compound & case & functional & remark & barrier height for polarization switching [meV per formula unit] \\
\hline
wurtzite-type Zn0.67Mg0.33O containing Zr at 2.08% of cation sites and charge-balancing cation vacancies at 2.08% of cation sites & no applied stress, one quasirandom Zn30Mg16ZrO48 supercell, lowest-energy route found for polarity inversion of 48 f.u., path unconstrained & DFT-PBEsol & not checked against measurements & 30.8 \\
wurtzite-structure AlN containing 12.5 at.% strontium and 12.5 at.% tin relative to total cations & no applied stress, one quasirandom Al36Sr6Sn6N48 supercell, lowest-energy route found for polarity inversion of 48 f.u., path unconstrained & DFT-r2SCAN & not checked against measurements & 64.2 \\